Q: What does r2SCAN give for Pca2_1 ZrO2:Sr with 3.12% Sr on the cation sublattice and 1.56% compensating plus 1.56% uncompensated V_O on the O sublattice (stress-free, one quasi-random Zr31SrO62 cell, single domain, axis 1 the long one and 3 along the polarization as counted from fluorite) (remark: not checked against measurements)?
A: The piezoelectric tensor component e33 is -1.48 C/m², the piezoelectric tensor component e31 is -1.52 C/m², the piezoelectric tensor component e32 is -1.78 C/m², the piezoelectric tensor component e15 is -0.24 C/m² and the piezoelectric tensor component e24 is 0.69 C/m².

Task: estimate the PBEsol result for polar orthorhombic (Pca21) ZrO2 with Si on 3.12% of the cation sites and Ti on 3.12% of the cation sites (stress-free, one quasi-random Zr30SiTiO64 cell, single domain, axis 1 the long one and 3 along the polarization as counted from fluorite) (remark: not checked against measurements; the polar phase is strongly distorted; functionals disagree widely).
Answer: piezoelectric tensor component e33 -2.16 C/m²

Task: estimate the HSE06 result for wurtzite Al0.67Sc0.33N with Ca on 8.33% of the cation sites and Ti on 8.33% of the cation sites (stress-free, one quasi-random Al24Sc16Ti4Ca4N48 cell, single domain) (remark: not checked against measurements; functionals disagree widely).
Answer: piezoelectric tensor component e33 2.86 C/m²

Q: What does r2SCAN give for cation-codoped polar orthorhombic HfO2 containing Ba (3.12% of cation sites) and Mo (3.12% of cation sites) (stress-free, one quasi-random Hf30BaMoO64 cell, single domain, axis 1 the long one and 3 along the polarization as counted from fluorite) (remark: not checked against measurements; functionals disagree widely)?
A: The piezoelectric tensor component e33 is -1.72 C/m².

Task: estimate the r²SCAN+rVV10 result for cation-codoped polar orthorhombic Hf0.5Zr0.5O2 containing Ge (3.12% of cation sites) and Ce (3.12% of cation sites) (stress-free, one quasi-random Hf15Zr15GeCeO64 cell, single domain, axis 1 the long one and 3 along the polarization as counted from fluorite) (remark: not checked against measurements).
Answer: piezoelectric tensor component e33 -1.62 C/m², piezoelectric tensor component e31 -1.77 C/m², piezoelectric tensor component e32 -1.69 C/m², piezoelectric tensor component e15 -0.26 C/m² and piezoelectric tensor component e24 0.72 C/m²